Calculated properties

Crystal	Symmetry	Case	Method	Remark	Result
Br6Cu2Te	R-3	-	r2SCAN+rVV10	-	average volume per atom 27.7 Å³ per atom
Ba2SeSr2Te7Ti2	P1	pressurized to 2 GPa	r²SCAN	without LO-TO splitting	highest Γ-point phonon frequency 347 cm^-1
Co2PdPt5	I4/mmm	-1.2% uniaxial strain parallel to [001]	r2SCAN+rVV10	-	calculated E_g 0.00 eV
MgS3TeZn3	Pmn2_1	-	MACE-MPA-0 (machine-learned potential)	-	average volume per atom 23.1 Å³ per atom